trigonal Mg2Sc2Sn2O9 (space group P-3c1); DFT (r2SCAN); G-modulus 83 GPa; Young's modulus E 213 GPa
NaMg6AlGe3O13(OH)F (space group P-1); DFT (r2SCAN); formation energy from the elements -2.54 eV/atom
CuTcO4 (space group P-43m), (110) surface; r²SCAN+U+rVV10; surface energy σ 0.43 J/m²
orthorhombic ThIr2As(131) surface (space group Cmcm); DFT (r2SCAN) (remark: on (131), C next to Th, H to Ir and Th); DFT-r2SCAN reaction barrier for CH4 dissociation starting from the free molecule and clean surface 0.57 eV; DFT-r2SCAN reaction barrier for CH4 dissociation from the adsorbed molecular precursor 0.85 eV; CH4 dissociation TS energy (r2SCAN) 0.57 eV; r2SCAN dissociative adsorption energy of CH4 (adjacent fragments) 0.04 eV
CuBe3 (space group R3m), (0001) surface; DFT (r2SCAN) (remark: on the first side of (0001), with the saddle 0.25 eV below the gas); DFT-r2SCAN reaction barrier for H2O dissociation starting from the free molecule and clean surface 0.00 eV
orthorhombic Sc3CO2 (space group Cmcm); DFT (r2SCAN); surface energy of the most stable facet and termination 1.43 J/m²; work function Φ for the most stable facet and termination 2.32 eV
CuMoS3 (space group Pmc21), (010) surface; DFT (r2SCAN); ionisation energy 5.75 eV
AgCd26Se26At (space group Cm); HSEsol; magnetization M 0.00 μB per atom